Simulation summary

At the transition-state theory on r2SCAN+rVV10 level, the reaction [C4H9S]* + Mo(NMe2)4 → NMe2* + [C4H9S]Mo(NMe2)3 (Mo(NMe2)4 = tetrakis(dimethylamido)molybdenum) at a full inhibitor layer of butanethiol (bound by BuSH → C4H9S* + ½ H2; 5.6 per nm²) on bare TiN(100) surface (1.78 nm² supercell, gas pressure 10 Pa) (remark: not checked against measurements; from a constrained structure, not a true saddle; its electronic state is in doubt; the final products' energy is unknown; the reference layer relaxed to a lower form; with estimated vibrations) shows a log10 of the site-normalized net reaction rate in s⁻¹ at 150 °C, with competing channels neglected of -83.6, a log10 of the site-normalized net reaction rate in s⁻¹ at 250 °C, with competing channels neglected of -68.9 and a log10 of the site-normalized net reaction rate in s⁻¹ at 350 °C, with competing channels neglected of -58.9. At the transition-state theory on r2SCAN+rVV10 level, the reaction O-[C3H9Si]* + Ru(dmpd)2 → O-Ru(dmpd)* + [C3H9Si]dmpd (Ru(dmpd)2 = bis(2,4-dimethylpentadienyl)ruthenium) at a full inhibitor layer of (dimethylamino)trimethylsilane (bound by SiMe3(NMe2) + H* → SiC3H9* + C2H7N; 2.8 per nm²), less one molecule per cell, on amorphous SiO₂ with 4.1 OH/nm² (1.45 nm² supercell, gas pressure 10 Pa) (remark: not checked against measurements; from a constrained structure, not a true saddle; one patch of a glass that a learned potential made; the final products' energy is unknown; the slab has a lower form; with estimated vibrations) shows a log10 of the site-normalized net reaction rate in s⁻¹ at 150 °C, with competing channels neglected of -27.3, a log10 of the site-normalized net reaction rate in s⁻¹ at 250 °C, with competing channels neglected of -22.3 and a log10 of the site-normalized net reaction rate in s⁻¹ at 350 °C, with competing channels neglected of -18.9. At the transition-state theory on optB88-vdW//r2SCAN+rVV10 level, the reaction Hf(MeCp)2Me(OMe) → Hf(MeCp)2(OMe)* + Me* (Hf(MeCp)2Me(OMe) = methoxo(methyl)bis(methylcyclopentadienyl)hafnium) at a full inhibitor layer of (dimethylamino)trimethylsilane (bound by SiMe3(NMe2) → SiC5H14N* + ½ H2; 2.0 per nm²), less one molecule per cell, on clean W(110) (1.48 nm² supercell, gas pressure 10 Pa) (remark: not checked against measurements; from a constrained structure, not a true saddle; the product can fall back, so it assumes a further step that takes 1 s; with estimated vibrations) shows a log10 of the site-normalized net reaction rate in s⁻¹ at 150 °C, with competing channels neglected of -0.1, a log10 of the site-normalized net reaction rate in s⁻¹ at 250 °C, with competing channels neglected of -0.9 and a log10 of the site-normalized net reaction rate in s⁻¹ at 350 °C, with competing channels neglected of -3.5. At the transition-state theory on rev-vdW-DF2//r2SCAN+rVV10 level, the reaction [C8H17S]* + Ru(EtCp)2 → EtCp* + [C8H17S]Ru(EtCp) (Ru(EtCp)2 = bis(ethylcyclopentadienyl)ruthenium) at a full inhibitor layer of 1-octanethiol (bound by OctSH → C8H17S* + ½ H2; 6.1 per nm²), less one molecule per cell, on clean Cu(111) (1.48 nm² supercell, gas pressure 10 Pa) (remark: not checked against measurements; a higher saddle may lie on the way; an inhibitor lifts off the surface, over an unknown barrier; from a constrained structure, not a true saddle; includes a rearrangement of the surface; the top may be a constrained point on the way into the layer; with estimated vibrations) shows a log10 of the site-normalized net reaction rate in s⁻¹ at 150 °C, with competing channels neglected of -35.1, a log10 of the site-normalized net reaction rate in s⁻¹ at 250 °C, with competing channels neglected of -27.5 and a log10 of the site-normalized net reaction rate in s⁻¹ at 350 °C, with competing channels neglected of -22.3. At the transition-state theory on HSE06-D3(BJ)//r2SCAN+rVV10 level, the reaction HfCl4 → HfCl3* + Cl* at a full inhibitor layer of bis(dimethylamino)dimethylsilane (bound by SiMe2(NMe2)2 + H* → SiC4H12N* + C2H7N; 1.7 per nm²) on amorphous HfO₂ with 6.7 OH/nm² (1.19 nm² supercell, gas pressure 10 Pa) (remark: not checked against measurements; includes a rearrangement of the surface; one patch of a glass that a learned potential made; the product can fall back, so it assumes a further step that takes 1 s; with estimated vibrations) shows a log10 of the site-normalized net reaction rate in s⁻¹ at 150 °C, with competing channels neglected of -10.9, a log10 of the site-normalized net reaction rate in s⁻¹ at 250 °C, with competing channels neglected of -8.6 and a log10 of the site-normalized net reaction rate in s⁻¹ at 350 °C, with competing channels neglected of -7.0. According to transition-state theory on r2SCAN+rVV10, the reaction NH2* + aniline → NHPh* + NH3 on AlN(0001) with 3/4 ML NH₂ and 1/4 ML NH₃ on the top-layer Al atoms (1.00 nm² supercell, gas pressure 10 Pa) (remark: this method missed its lab check on sticking probabilities; a higher saddle may lie on the way; other bonds change too; the polar slab has an unscreened field; the saddle may be that of another motion) has a log10 of the site-normalized net reaction rate in s⁻¹ at 150 °C, with competing channels neglected of -16.5, a log10 of the site-normalized net reaction rate in s⁻¹ at 250 °C, with competing channels neglected of -13.4, a log10 of the site-normalized net reaction rate in s⁻¹ at 350 °C, with competing channels neglected of -11.3 and a log10 of the site-normalized net reaction rate in s⁻¹ at 450 °C, with competing channels neglected of -9.8. According to transition-state theory on rev-vdW-DF2//r2SCAN+rVV10, the reaction [C4H7O2]* + Ru(EtCp)2 → EtCp* + [C4H7O2]Ru(EtCp)* (Ru(EtCp)2 = bis(ethylcyclopentadienyl)ruthenium) at a full inhibitor layer of butanoic acid (bound by nPrCOOH → C4H7O2* + ½ H2; 6.3 per nm²), less one molecule per cell, on clean Ru(0001) (1.57 nm² supercell, gas pressure 10 Pa) (remark: not checked against measurements; from a constrained structure, not a true saddle; the final products' energy is unknown; with estimated vibrations) has a log10 of the site-normalized net reaction rate in s⁻¹ at 150 °C, with competing channels neglected of -87.1, a log10 of the site-normalized net reaction rate in s⁻¹ at 250 °C, with competing channels neglected of -70.8 and a log10 of the site-normalized net reaction rate in s⁻¹ at 350 °C, with competing channels neglected of -59.6. At the transition-state theory on r2SCAN+rVV10 level, the reaction [C5H9O2]* + Mo(CO)6 → [C5H9O2]Mo(CO)5* + CO at a full inhibitor layer of pivalic acid (bound by tBuCOOH + NH2* → C5H9O2* + NH3; 3.4 per nm²), less one molecule per cell, on a-Si₃N₄ with an areal density of 4.3 per nm² for NH₂ and 4.3 per nm² for NH (1.16 nm² supercell, gas pressure 10 Pa) (remark: not checked against measurements; its edge-sharing tetrahedra may be unusually reactive; one patch of a glass that a learned potential made; the slab has a lower form; with estimated vibrations) shows a log10 of the site-normalized net reaction rate in s⁻¹ at 150 °C, with competing channels neglected of -10.3, a log10 of the site-normalized net reaction rate in s⁻¹ at 250 °C, with competing channels neglected of -8.3 and a log10 of the site-normalized net reaction rate in s⁻¹ at 350 °C, with competing channels neglected of -6.9. According to transition-state theory on optB88-vdW//r2SCAN+rVV10, the reaction CoCp2 → Co(C5H5)* + C5H5* (CoCp2 = bis(cyclopentadienyl)cobalt) at a full inhibitor layer of (dimethylamino)trimethylsilane (bound by SiMe3(NMe2) → SiC5H14N* + ½ H2; 2.0 per nm²), less one molecule per cell, on clean Co(0001) (1.47 nm² supercell, gas pressure 10 Pa) (remark: not checked against measurements; from a constrained structure, not a true saddle; the inhibitors move aside, over an unknown barrier; with estimated vibrations) has a log10 of the site-normalized net reaction rate in s⁻¹ at 150 °C, with competing channels neglected of -4.2, a log10 of the site-normalized net reaction rate in s⁻¹ at 250 °C, with competing channels neglected of -1.7 and a log10 of the site-normalized net reaction rate in s⁻¹ at 350 °C, with competing channels neglected of -1.4. According to transition-state theory on rev-vdW-DF2//r2SCAN+rVV10, the reaction MoOF4 → MoOF3* + F* on clean Pt(111) (1.07 nm² supercell, gas pressure 10 Pa) (remark: this method missed its lab check on sticking probabilities; its electronic state is in doubt; the product can fall back, so it assumes a further step that takes 1 s; the product is barely a minimum) has a log10 of the site-normalized net reaction rate in s⁻¹ at 150 °C, with competing channels neglected of -18.6, a log10 of the site-normalized net reaction rate in s⁻¹ at 250 °C, with competing channels neglected of -17.3, a log10 of the site-normalized net reaction rate in s⁻¹ at 350 °C, with competing channels neglected of -16.4 and a log10 of the site-normalized net reaction rate in s⁻¹ at 450 °C, with competing channels neglected of -15.8. At the transition-state theory on HSE06-D3(BJ)//r2SCAN+rVV10 level, the reaction O-H* + Hf(NMe2)4 → O-Hf(NMe2)3* + HNMe2 (Hf(NMe2)4 = tetrakis(dimethylamido)hafnium) at a full inhibitor layer of bis(dimethylamino)dimethylsilane (bound by SiMe2(NMe2)2 + H* → SiC4H12N* + C2H7N; 2.0 per nm²) on amorphous TiO₂ with 4.1 OH/nm² (1.46 nm² supercell, gas pressure 10 Pa) (remark: not checked against measurements; from a constrained structure, not a true saddle; one patch of a glass that a learned potential made; the true top may be higher; with estimated vibrations) shows a log10 of the site-normalized net reaction rate in s⁻¹ at 150 °C, with competing channels neglected of -4.0, a log10 of the site-normalized net reaction rate in s⁻¹ at 250 °C, with competing channels neglected of -4.4 and a log10 of the site-normalized net reaction rate in s⁻¹ at 350 °C, with competing channels neglected of -4.6. According to transition-state theory on rev-vdW-DF2//r2SCAN+rVV10, the reaction Si-H* + PH2(tBu) → Si-PH(tBu)* + H2 (PH2(tBu) = (tert-butyl)phosphine) on Si(110) at 1 ML H coverage (one H on every top-layer Si) (1.25 nm² supercell, gas pressure 10 Pa) (remark: this method missed its lab check on sticking probabilities; with estimated vibrations) has a log10 of the site-normalized net reaction rate in s⁻¹ at 150 °C, with competing channels neglected of -18.3, a log10 of the site-normalized net reaction rate in s⁻¹ at 250 °C, with competing channels neglected of -14.8, a log10 of the site-normalized net reaction rate in s⁻¹ at 350 °C, with competing channels neglected of -12.3 and a log10 of the site-normalized net reaction rate in s⁻¹ at 450 °C, with competing channels neglected of -10.5.